{"formula": "amorphous InGaZnO4 (a-InGaZnO4)", "case": "O atom (of those within 4 Å) whose 1s level changes most at an O vacancy (charge +2)", "xc": "r2SCAN with a full core hole", "remark": "such values missed their lab check; a learned potential made the glass; some sites include a lasting rearrangement of the glass", "E_centroid (O K-edge XAS, 528–548 eV, 1 eV broadening, calibrated to expt. ZnO peak, avg. of the 9 sites bonded to 1 In + 1 Ga + 2 Zn) [eV]": 538.40, "mean O K-edge absorption centroid energy of the 3 O atoms bonded to 1 In and 2 Zn (window 528–548 eV, broadening 1 eV, energy scale calibrated to the measured peak of ZnO) [eV]": 538.50, "mean change in the oxygen K-edge X-ray absorption onset energy of the same atom on introducing the defect (64 sites) [eV]": -0.04, "defect-induced shift of the O K-edge XAS onset for the same atom (lowest of 64 sites) [eV]": -0.93, "ΔE_onset (O K-edge XAS, same atom with defect minus without, max over 64 sites) [eV]": 1.02, "1σ spread in the O K-edge onset shift across 64 sites [eV]": 0.34}
{"formula": "tBuCOOH adsorbed on amorphous SiO2 with 2.1 OSiMe3 and 2.1 OH per nm²", "case": "molecular adsorbate, areal density 0.69 nm⁻²", "xc": "r2SCAN+rVV10", "remark": "distant slab atoms move, so it may depend on the cell's size; one small patch, and a learned potential made the glass; the surface is metastable, as it has a lower form; at best metastable, as a reacted form is lower in r2SCAN+rVV10", "shortest hydrogen bond donated by surface O-H groups, H···O distance [angstrom]": 1.62, "largest change in C-O bond length on adsorption [angstrom]": -0.040, "largest change in O-H bond length on adsorption [angstrom]": 0.033}
{"formula": "InAl7N8", "sg": "Cm", "case": "La on Al's site, an ordered alloy, on the 2a site with 4 N neighbours at a mean 1.91 Å", "xc": "DD-RSH-CAM", "remark": "a charge may not be stable", "highest stable charge state [e]": 2, "lower limit of the stable charge states [e]": 0.00}
{"formula": "β-phase Si3N4(0001) functionalized with 6.0 NH2 nm⁻² and 6.0 NH nm⁻²", "case": "recoil ejection of H from the surface, hydrogen at the very top of the slab, attached through 1 H–N bond, recoiling perpendicularly outward, 0 K, 1.50 nm² cell", "xc": "RPBE on r2SCAN geometries", "remark": "not checked against measurements", "vertical dissociation energy for removing a neutral hydrogen atom at fixed geometry [eV]": 4.76}